* Mg₂CdZnO₄ (I4̄2m): optB86b-vdW computed band gap 1.45 eV
* ZrSnS₃Se (Pmn2₁), 2D form, N = 3 layers: HSE06+D3 computed band gap 0.86 eV